Computed values

Task: estimate the r²SCAN result for Ba7 O21 Ta4 Ti2 (space group R3̄m, #166) (at 300 K).
Answer: lattice thermal conductivity 3.4 W m⁻¹ K⁻¹, κL (isotopically pure) 3.4 W m⁻¹ K⁻¹, lattice thermal conductivity at a grain size of 100 nm 2.6 W m⁻¹ K⁻¹, lattice thermal diffusivity 1.4 mm²/s, volumetric heat capacity at constant volume 2.38 MJ/(m³ K) and heat-capacity-weighted phonon–phonon linewidth in per cent of frequency 1.9

Task: estimate the r2SCAN+SOC result for electrons in Ba4O3 (space group P-43m) (remark: The undoped crystal's own electrons and holes change the coefficient by 10 μV/K or more up to 10¹⁸ per cm³ at 300 K, up to 10¹⁹ at 600 K and up to 10²⁰ at 900 K, and the second set's often at heavier doping and lower temperature too. Those values hang on the gap, and on giving electrons and holes the same relaxation time. r2SCAN usually makes a gap too narrow. HSE06 gives these bands a gap of 0.46 eV).
Answer: thermopower at 600 K for a doping level of 1e+18 cm⁻³ -94 uV/K, thermopower at 600 K for a doping level of 1e+19 cm⁻³ -261 uV/K, thermopower at 600 K for a doping level of 1e+20 cm⁻³ -250 uV/K and thermopower at 600 K for a doping level of 1e+21 cm⁻³ -78 uV/K

Q: What does r²SCAN give for Ca1 O3 Tc1 (space group Pnma, #62) (at 300 K)?
A: The lattice thermal conductivity κL in the a direction is 9.1 W m⁻¹ K⁻¹, the lattice thermal conductivity along the b axis is 8.8 W m⁻¹ K⁻¹ and the κ_lat (c axis) is 8.8 W m⁻¹ K⁻¹.

Task: estimate the r²SCAN result for N3 Sc1 W1 (space group P2₁/m, #11) (at 300 K).
Answer: frequency at 50% cumulative lattice thermal conductivity for 100 nm grains 97 cm^-1 and frequency at 90% cumulative lattice thermal conductivity for 100 nm grains 247 cm^-1